Calculated properties

With transition-state theory on optB88-vdW//r²SCAN+rVV10, we obtain for the reaction O-H* + Y(MeCp)3 → O-Y(MeCp)2* + MeCpH (Y(MeCp)3 = tris(methylcyclopentadienyl)yttrium) on amorphous HfO2 with 6.7 OH per nm² (1.19 nm² cell, gas at 10 Pa) (remark: r2SCAN+rVV10 missed its lab check on sticking probabilities; a lower path may exist; crowded by its periodic images; one patch of a glass that a learned potential made) an Arrhenius activation energy of the reaction from the adsorbed state at 250 °C of 0.35 eV and a log10 of the rate constant from the adsorbed state in s⁻¹ at 250 °C of 9.2.